DFT results

Q: What does LC-ωPBE-D3(BJ)/SMD//B3LYP-D4 give for the aqueous reaction HF + Si(OH)3(OSi(OH)2(NHSiH3)) → SiH3(NH2) + Si(OH)3(OSiF(OH)2) (undissociated molecules at 1 mol/L in pure water, no explicit solvent) (remark: checked against only a few measurements; the continuum hydrates HF too weakly)?
A: The Gibbs energy of reaction at 25 °C is -61.9 kJ/mol.

Q: What does PBE0-D3(BJ)/SMD//B3LYP-D4 give for the aqueous reaction HF + H16Ge10O2 (SMILES [OH][Ge]1([OH])[GeH]2[GeH2][GeH]3[GeH2][GeH]([GeH2]2)[GeH2][GeH]1[GeH2]3) → H17FGe10O2 (SMILES [OH][Ge]([OH])([F])[GeH]1[GeH2][GeH]2[GeH2][GeH2][GeH2][GeH]([GeH2]2)[GeH2]1) (undissociated molecules at 1 mol/L in pure water, no explicit solvent) (remark: checked against only a few measurements; the continuum hydrates HF too weakly)?
A: The Gibbs energy of reaction at 25 °C is -0.1 kJ/mol.

Task: estimate the LC-ωPBE-D3(BJ)/SMD//B3LYP-D4 result for the process CH<sub>3</sub>C(O)OOH + SiHF<sub>2</sub>(OH) → CH<sub>3</sub>COOH + SiF<sub>2</sub>(OH)<sub>2</sub> in the aqueous phase (undissociated molecules at 1 mol/L in pure water, no explicit solvent) (remark: checked against only a few measurements).
Answer: Gibbs energy of reaction at 25 °C -448.5 kJ/mol

Q: What does r2SCAN-D4/SMD//B3LYP-D4 give for the aqueous reaction S(O)2(OH)(OOH) + SiH(SiH3)3 → H2SO4 + SiH(SiH3)2(OSiH3) (undissociated molecules at 1 mol/L in pure water, no explicit solvent) (remark: checked against only a few measurements)?
A: The Gibbs energy of reaction at 25 °C is -479.2 kJ/mol.

Q: What does ωB97M-V/SMD//B3LYP-D4 give for the process HCl + Si(OH)<sub>2</sub>(SiH<sub>3</sub>)<sub>2</sub> → SiCl(OH)<sub>2</sub>(SiH<sub>3</sub>) + SiH<sub>4</sub> in the aqueous phase (undissociated molecules at 1 mol/L in pure water, no explicit solvent) (remark: checked against only a few measurements)?
A: The Gibbs energy of reaction at 25 °C is -124.2 kJ/mol and the electronic energy of reaction is -121.1 kJ/mol.

Task: estimate the LC-ωPBE-D3(BJ)/SMD//B3LYP-D4 result for the process CH<sub>3</sub>C(O)OOH + GeH<sub>3</sub>(GeH<sub>3</sub>) → CH<sub>3</sub>COOH + GeH<sub>2</sub>(OH)(GeH<sub>3</sub>) in the aqueous phase (undissociated molecules at 1 mol/L in pure water, no explicit solvent) (remark: checked against only a few measurements).
Answer: Gibbs energy of reaction at 25 °C -358.4 kJ/mol

Q: What does LC-ωPBE-D3(BJ)/SMD//B3LYP-D4 give for the aqueous reaction CH3COOH + SiF(OH)2(OSiH3) → SiF(OH)2(OC(O)(CH3)) + SiH3(OH) (undissociated molecules at 1 mol/L in pure water, no explicit solvent) (remark: checked against only a few measurements)?
A: The Gibbs energy of reaction at 25 °C is 34.2 kJ/mol.

Task: estimate the LC-ωPBE-D3(BJ)/SMD//B3LYP-D4 result for the process H<sub>2</sub>O + GeF<sub>3</sub>(SiH<sub>3</sub>) → GeF<sub>3</sub>(OH) + SiH<sub>4</sub> in the aqueous phase (undissociated molecules at 1 mol/L in pure water, no explicit solvent) (remark: checked against only a few measurements).
Answer: Gibbs energy of reaction at 25 °C 7.6 kJ/mol

Task: estimate the LC-ωPBE-D3(BJ)/SMD//B3LYP-D4 result for the process H<sub>3</sub>PO<sub>4</sub> + Te(GeH<sub>3</sub>)(GeH<sub>2</sub>OH) → P(O)(OH)<sub>2</sub>(OGeH<sub>2</sub>OH) + TeH(GeH<sub>3</sub>) in the aqueous phase (undissociated molecules at 1 mol/L in pure water, no explicit solvent) (remark: checked against only a few measurements).
Answer: Gibbs energy of reaction at 25 °C 12.7 kJ/mol

Q: What does LC-ωPBE-D3(BJ)/SMD//B3LYP-D4 give for the aqueous reaction H3PO4 + SiH(OH)(SiH3)2 → P(O)(OH)2(OSiH(OH)(SiH3)) + SiH4 (undissociated molecules at 1 mol/L in pure water, no explicit solvent) (remark: checked against only a few measurements)?
A: The Gibbs energy of reaction at 25 °C is -95.1 kJ/mol.

Q: What does ωB97M-V/C-PCM//B3LYP-D4 give for the process CH<sub>3</sub>C(O)OOH + SiH(SiH<sub>3</sub>)<sub>3</sub> → CH<sub>3</sub>COOH + Si(OH)(SiH<sub>3</sub>)<sub>3</sub> in the aqueous phase (undissociated molecules at 1 mol/L in pure water, no explicit solvent) (remark: checked against only a few measurements)?
A: The Gibbs energy of reaction at 25 °C is -390.6 kJ/mol.

Task: estimate the ωB97M-V/C-PCM//B3LYP-D4 result for the reaction of W(O)<sub>2</sub>(OH)(OW(O)<sub>2</sub>(OH)) with H<sub>3</sub>PO<sub>4</sub> in water to give W(O)<sub>2</sub>(OH)(OP(O)(OH)<sub>2</sub>) and W(O)<sub>2</sub>(OH)<sub>2</sub> (undissociated molecules at 1 mol/L in pure water, no explicit solvent) (remark: checked against only a few measurements).
Answer: Gibbs energy of reaction at 25 °C 14.7 kJ/mol

Q: What does r2SCAN-D4/SMD//B3LYP-D4 give for the aqueous reaction H2O + GeH2F(GeH3) → GeH4 + GeH2F(OH) (undissociated molecules at 1 mol/L in pure water, no explicit solvent) (remark: checked against only a few measurements)?
A: The Gibbs energy of reaction at 25 °C is -16.0 kJ/mol.

Q: What does ωB97M-V/C-PCM//B3LYP-D4 give for the process H<sub>2</sub>O + SiH(OH)<sub>3</sub> → Si(OH)<sub>4</sub> + H<sub>2</sub> in the aqueous phase (undissociated molecules at 1 mol/L in pure water, no explicit solvent) (remark: checked against only a few measurements)?
A: The Gibbs energy of reaction at 25 °C is -95.7 kJ/mol.

Task: estimate the ωB97M-V/C-PCM//B3LYP-D4 result for the process H<sub>2</sub>O<sub>2</sub> + GaCl<sub>2</sub>(SbH<sub>2</sub>)(H<sub>2</sub>O) → H<sub>2</sub>O + GaCl<sub>2</sub>(OSbH<sub>2</sub>)(H<sub>2</sub>O) in the aqueous phase (undissociated molecules at 1 mol/L in pure water, no explicit solvent) (remark: checked against only a few measurements).
Answer: Gibbs energy of reaction at 25 °C -326.6 kJ/mol

Q: What does PBE0-D3(BJ)/SMD//B3LYP-D4 give for the process H<sub>2</sub>O + SiH(SiH<sub>3</sub>)<sub>2</sub>(OSiH<sub>3</sub>) → SiH(OH)(SiH<sub>3</sub>)(OSiH<sub>3</sub>) + SiH<sub>4</sub> in the aqueous phase (undissociated molecules at 1 mol/L in pure water, no explicit solvent) (remark: checked against only a few measurements)?
A: The Gibbs energy of reaction at 25 °C is -87.8 kJ/mol.

Q: What does ωB97M-V/C-PCM//B3LYP-D4 give for the process H<sub>2</sub>O + Si(SiH<sub>3</sub>)(OSiH<sub>3</sub>)<sub>3</sub> → SiH<sub>3</sub>(OH) + Si(OH)(SiH<sub>3</sub>)(OSiH<sub>3</sub>)<sub>2</sub> in the aqueous phase (undissociated molecules at 1 mol/L in pure water, no explicit solvent) (remark: checked against only a few measurements)?
A: The Gibbs energy of reaction at 25 °C is 8.4 kJ/mol.

Task: estimate the r2SCAN-D4/SMD//B3LYP-D4 result for the reaction of Sn(OH)<sub>2</sub>(CH<sub>3</sub>)(OSn(OH)<sub>3</sub>) with H<sub>2</sub>O<sub>2</sub> in water to yield Sn(OH)<sub>3</sub>(OOH) and Sn(OH)<sub>3</sub>(CH<sub>3</sub>) (undissociated molecules at 1 mol/L in pure water, no explicit solvent) (remark: checked against only a few measurements).
Answer: Gibbs energy of reaction at 25 °C 11.4 kJ/mol

Q: What does DLPNO-CCSD(T)/CBS//B3LYP-D4 plus ωB97M-V/SMD solvation give for the process SiH<sub>2</sub>F(GeH<sub>3</sub>) + H<sub>2</sub>O → SiHF(OH)(GeH<sub>3</sub>) + H<sub>2</sub> in the aqueous phase (undissociated molecules at 1 mol/L in pure water, no explicit solvent) (remark: checked against only a few measurements)?
A: The Gibbs energy of reaction at 25 °C is -80.8 kJ/mol.

Q: What does ωB97M-V/SMD//B3LYP-D4 give for the aqueous reaction NH2OH + Si(OH)3(OSiF3) → SiF3(ONH2) + Si(OH)4 (undissociated molecules at 1 mol/L in pure water, no explicit solvent) (remark: checked against only a few measurements)?
A: The Gibbs energy of reaction at 25 °C is 17.3 kJ/mol and the electronic energy of reaction is 22.1 kJ/mol.

Task: estimate the PBE0-D3(BJ)/SMD//B3LYP-D4 result for the aqueous reaction H2O2 + Zr(OH)3(NHZr(OH)3) → Zr(OH)3(OOH) + Zr(OH)3(NH2) (undissociated molecules at 1 mol/L in pure water, no explicit solvent) (remark: checked against only a few measurements).
Answer: Gibbs energy of reaction at 25 °C -71.0 kJ/mol

Task: estimate the ωB97M-V/C-PCM//B3LYP-D4 result for the process H<sub>2</sub>O<sub>2</sub> + SiF(OH)<sub>2</sub>(OSiH<sub>3</sub>) → SiF(OH)<sub>2</sub>(OOH) + SiH<sub>3</sub>(OH) in the aqueous phase (undissociated molecules at 1 mol/L in pure water, no explicit solvent) (remark: checked against only a few measurements).
Answer: Gibbs energy of reaction at 25 °C 33.8 kJ/mol

Q: What does LC-ωPBE-D3(BJ)/SMD//B3LYP-D4 give for the aqueous reaction H3PO4 + Si(OH)3(OSiF(OH)2) → SiF(OH)2(OP(O)(OH)2) + Si(OH)4 (undissociated molecules at 1 mol/L in pure water, no explicit solvent) (remark: checked against only a few measurements)?
A: The Gibbs energy of reaction at 25 °C is 15.0 kJ/mol.

Task: estimate the LC-ωPBE-D3(BJ)/SMD//B3LYP-D4 result for the aqueous reaction NH2OH + Si(OH)3(OAl(OH)2(H2O)) → Al(OH)2(ONH2)(H2O) + Si(OH)4 (undissociated molecules at 1 mol/L in pure water, no explicit solvent) (remark: checked against only a few measurements).
Answer: Gibbs energy of reaction at 25 °C -9.6 kJ/mol

Q: What does ωB97M-V/C-PCM//B3LYP-D4 give for the reaction of Ge(OH)<sub>3</sub>(OGeF<sub>2</sub>(OH)) with HCl in water to yield GeF<sub>2</sub>Cl(OH) and Ge(OH)<sub>4</sub> (undissociated molecules at 1 mol/L in pure water, no explicit solvent) (remark: checked against only a few measurements)?
A: The Gibbs energy of reaction at 25 °C is -15.7 kJ/mol.

Task: estimate the r2SCAN-D4/SMD//B3LYP-D4 result for the process SiHF(GeH<sub>3</sub>)<sub>2</sub> + H<sub>2</sub>O → SiF(OH)(GeH<sub>3</sub>)<sub>2</sub> + H<sub>2</sub> in the aqueous phase (undissociated molecules at 1 mol/L in pure water, no explicit solvent) (remark: checked against only a few measurements).
Answer: Gibbs energy of reaction at 25 °C -81.7 kJ/mol

Q: What does ωB97M-V/C-PCM//B3LYP-D4 give for the process HCl + Ge(OH)<sub>3</sub>(OSiH<sub>3</sub>) → SiH<sub>3</sub>(OH) + GeCl(OH)<sub>3</sub> in the aqueous phase (undissociated molecules at 1 mol/L in pure water, no explicit solvent) (remark: checked against only a few measurements)?
A: The Gibbs energy of reaction at 25 °C is -20.0 kJ/mol.

Task: estimate the DLPNO-CCSD(T)/CBS//B3LYP-D4 plus ωB97M-V/SMD solvation result for the aqueous reaction Cl2 + GeH2(GeH3)2 → HCl + GeHCl(GeH3)2 (undissociated molecules at 1 mol/L in pure water, no explicit solvent) (remark: checked against only a few measurements).
Answer: Gibbs energy of reaction at 25 °C -261.7 kJ/mol

Task: estimate the ωB97M-V/C-PCM//B3LYP-D4 result for the process HCl + Ga(OH)<sub>2</sub>(NH<sub>2</sub>)(H<sub>2</sub>O) → NH<sub>3</sub> + GaCl(OH)<sub>2</sub>(H<sub>2</sub>O) in the aqueous phase (undissociated molecules at 1 mol/L in pure water, no explicit solvent) (remark: checked against only a few measurements).
Answer: Gibbs energy of reaction at 25 °C -23.7 kJ/mol

Task: estimate the PBE0-D3(BJ)/SMD//B3LYP-D4 result for the process H<sub>2</sub>O<sub>2</sub> + GeCl(OH)<sub>2</sub>(OGeH<sub>3</sub>) → GeCl(OH)<sub>2</sub>(OOH) + GeH<sub>3</sub>(OH) in the aqueous phase (undissociated molecules at 1 mol/L in pure water, no explicit solvent) (remark: checked against only a few measurements).
Answer: Gibbs energy of reaction at 25 °C 22.6 kJ/mol

Q: What does ωB97M-V/C-PCM//B3LYP-D4 give for the reaction Si(CH3)3(NHSi(OH)3) + H2O → Si(CH3)3(NH2) + Si(OH)4 in aqueous solution (solutes in molecular (undissociated) form, 1 M in pure water, implicit solvation only) (remark: checked against only a few measurements)?
A: The Gibbs energy of reaction at 25 °C is -41.3 kJ/mol.

Q: What does r2SCAN-D4/SMD//B3LYP-D4 give for the process H<sub>2</sub>O + SiH(SiH<sub>3</sub>)(OSiH<sub>3</sub>)<sub>2</sub> → SiH(OH)(OSiH<sub>3</sub>)<sub>2</sub> + SiH<sub>4</sub> in the aqueous phase (undissociated molecules at 1 mol/L in pure water, no explicit solvent) (remark: checked against only a few measurements)?
A: The Gibbs energy of reaction at 25 °C is -126.8 kJ/mol.